Simulation summary

Crystal & System & Method & Remark & Result \\
\hline
bare Cu(111) substrate & ordered monolayer of the alcohol C10H5F17O (R-OH → RO* + ½ H2, R = 1H,1H,2H,2H-perfluorodecyl), 3.04 molecules per nm², 1 per cell & rev-vdW-DF2 & this kind of calculation missed its lab check; such changes were mostly too negative & work function difference (coated minus uncoated) -0.21 eV \\
clean AlN(10$\bar{1}$0) & ordered monolayer of the alcohol C10H5F17O (R-OH → RO* + H*, R = 1H,1H,2H,2H-perfluorodecyl, H* on a surface anion), 2.16 molecules per nm², 1 per cell & r²SCAN+rVV10 on rev-vdW-DF2 geometries & this kind of calculation missed its lab check; such changes were mostly too negative & work function change upon coating (vacuum level shift, no band bending) -0.36 eV \\
bare tetragonal SrTiO3(001), SrO-ended & ordered monolayer of the amine C4H11N (R-NH2 → RNH2*, R = butyl), 3.3 molecules per nm², 1 per cell & BEEF-vdW on rev-vdW-DF2 geometries & this kind of calculation missed its lab check; such changes were mostly too negative & work function change upon coating (vacuum level shift, no band bending) 0.09 eV \\
clean RuAl(110) & ordered monolayer of the carboxylic acid C7HF5O2 (R-COOH → RCOO* + ½ H2, R = pentafluorophenyl), 2.66 molecules per nm², 1 per cell & optB88-vdW on rev-vdW-DF2 geometries & this kind of calculation missed its lab check; r2SCAN+rVV10's magnetism here may be an artefact; such changes were mostly too negative; noisy by about 0.05 eV & work function difference (coated minus uncoated) 0.32 eV \\
bare monoclinic ZrO2(001) & ordered monolayer of the sulfonic acid C10H5F17O3S (R-SO3H → RSO3* + H*, R = 1H,1H,2H,2H-perfluorodecyl, H* on a surface anion), 1.86 molecules per nm², 1 per cell & optB88-vdW on rev-vdW-DF2 geometries & this kind of calculation missed its lab check; such changes were mostly too negative; the surface may rebuild to a lower form; includes a rearrangement of the surface & work function change upon coating (vacuum level shift, no band bending) -0.34 eV \\
bare WC(0001), ending in W & ordered monolayer of the thiol C6H6S (R-SH → RS* + ½ H2, R = phenyl), 4.55 molecules per nm², 2 per cell & rev-vdW-DF2 & this kind of calculation missed its lab check; such changes were mostly too negative & work function difference (coated minus uncoated) -2.18 eV \\
adsorbate-free β-phase Mo$_{2}$N(001) & ordered monolayer of the carboxylic acid C19H38O2 (R-COOH → RCOO* + ½ H2, R = octadecyl), 3.69 molecules per nm², 2 per cell & optB88-vdW on rev-vdW-DF2 geometries & this kind of calculation missed its lab check; r2SCAN+rVV10's magnetism here may be an artefact; such changes were mostly too negative; noisy by about 0.05 eV & work function difference (coated minus uncoated) -0.86 eV \\
bare RuO2(110) & ordered monolayer of the amine C12H27N (R-NH2 → RNH2*, R = dodecyl), 5.1 molecules per nm², 2 per cell & BEEF-vdW on rev-vdW-DF2 geometries & this kind of calculation missed its lab check; r2SCAN+rVV10's magnetism here may be an artefact; such changes were mostly too negative; not every molecule is bonded to the surface; without spin, though the layer may be magnetic & work function difference (coated minus uncoated) -1.43 eV \\
bare Al(111) substrate & ordered monolayer of the thiol C6H5F9S (R-SH → RS* + ½ H2, R = 1H,1H,2H,2H-perfluorohexyl), 2.9 molecules per nm², 1 per cell & optB88-vdW on rev-vdW-DF2 geometries & this kind of calculation missed its lab check; such changes were mostly too negative; noisy by about 0.05 eV; a thicker slab binds a little more weakly & work function difference (coated minus uncoated) 0.25 eV \\
clean NiAl(110) & ordered monolayer of the carboxylic acid C13H10O2 (R-COOH → RCOO* + ½ H2, R = biphenyl-4-yl), 4.33 molecules per nm², 2 per cell & BEEF-vdW on rev-vdW-DF2 geometries & this kind of calculation missed its lab check; such changes were mostly too negative & work function difference (coated minus uncoated) -1.98 eV \\
bare Pd(111) substrate & ordered monolayer of the phosphonic acid C6H7O3P (R-PO(OH)2 → RPO3H* + ½ H2, R = phenyl), 3.81 molecules per nm², 2 per cell & rev-vdW-DF2 & this kind of calculation missed its lab check; r2SCAN+rVV10's magnetism here may be an artefact; such changes were mostly too negative & work function difference (coated minus uncoated) -1.34 eV \\
bare Ta(110) & ordered monolayer of the thiol C12H10S (R-SH → RS* + ½ H2, R = biphenyl-4-yl), 3.72 molecules per nm², 2 per cell & r²SCAN+rVV10 on rev-vdW-DF2 geometries & this kind of calculation missed its lab check; such changes were mostly too negative; a packing with broken molecules is lower, so the layer may not last & work function difference (coated minus uncoated) -1.87 eV \\
bare θ-TaN(0001), ending in Ta & ordered monolayer of the phosphonic acid C12H27O3P (R-PO(OH)2 → RPO3H* + ½ H2, R = dodecyl), 3.84 molecules per nm², 2 per cell & BEEF-vdW on rev-vdW-DF2 geometries & this kind of calculation missed its lab check; such changes were mostly too negative; a head's P has sunk onto the metal, so it's no plain phosphonate; a packing with broken molecules is lower, so the layer may not last; a proton has passed between the heads, so the equation gives their average form & work function difference (coated minus uncoated) -2.02 eV \\
bare Au(111) substrate & ordered monolayer of the phosphonic acid C7H9O3P (R-PO(OH)2 → RPO3H* + ½ H2, R = benzyl), 3.92 molecules per nm², 2 per cell & BEEF-vdW on rev-vdW-DF2 geometries & this kind of calculation missed its lab check; such changes were mostly too negative; without the herringbone reconstruction & work function difference (coated minus uncoated) -0.44 eV \\
bare Ni(111) substrate & ordered monolayer of the thiol C11H25NS (R-SH → RS* + ½ H2, R = 11-aminoundecyl), 5.5 molecules per nm², 2 per cell & r²SCAN+rVV10 on rev-vdW-DF2 geometries & this kind of calculation missed its lab check; such changes were mostly too negative & work function difference (coated minus uncoated) -1.51 eV \\
bare Ir(111) substrate & ordered monolayer of the amine C8H19N (R-NH2 → RNH2*, R = octyl), 3.93 molecules per nm², 1 per cell & BEEF-vdW on rev-vdW-DF2 geometries & this kind of calculation missed its lab check; such changes were mostly too negative & work function difference (coated minus uncoated) -3.05 eV \\
bare Pt(111) & ordered monolayer of the thiol C11H24OS (R-SH → RS* + ½ H2, R = 11-hydroxyundecyl), 3.75 molecules per nm², 1 per cell & BEEF-vdW on rev-vdW-DF2 geometries & this kind of calculation missed its lab check; such changes were mostly too negative & work function difference (coated minus uncoated) -2.06 eV \\
bare W(110) substrate & ordered monolayer of the carboxylic acid C8H8O2 (R-COOH → RCOO* + ½ H2, R = benzyl), 3.54 molecules per nm², 1 per cell & r²SCAN+rVV10 on rev-vdW-DF2 geometries & this kind of calculation missed its lab check; such changes were mostly too negative & work function difference (coated minus uncoated) -1.91 eV \\
bare MgO(100) & ordered monolayer of the alcohol C12H26O (R-OH → RO* + H*, R = dodecyl, H* on a surface anion), 3.25 molecules per nm², 2 per cell & rev-vdW-DF2 & this kind of calculation missed its lab check; such changes were mostly too negative; protons moved, so the layer isn't quite the equation's product & work function change upon coating (vacuum level shift, no band bending) 0.04 eV \\